Simulation summary

r²SCAN+rVV10 gives BaLaAuS₃ in #62 a Vzz(Ba) of 2.30 ×10²¹ V/m², an EFG asymmetry parameter η at the Ba site of 0.84, a magnitude of the Ba quadrupole coupling constant of 13.1 MHz, a highest Ba NQR frequency of 7.28 MHz, a Vzz(La) of 3.87 ×10²¹ V/m² and an EFG asymmetry parameter η at the La site of 0.01.
DFT (r2SCAN) predicts that Y4Mg3Ag10 in Cmce has a theoretical band gap of 0.00 eV.
DFT (r2SCAN) predicts that Cr₃Si₄ in #139 has a shear modulus of 168 GPa, a Young modulus of 402 GPa, a Poisson's ratio ν of 0.20, a D_calc of 5.49 g cm⁻³, a bulk modulus −V(∂P/∂V) of 221 GPa and a universal anisotropy factor AU of 0.63.
r²SCAN+rVV10 predicts that NaAg₂GeF₈ in #10 has a V/N of 13.9 Å^3/atom.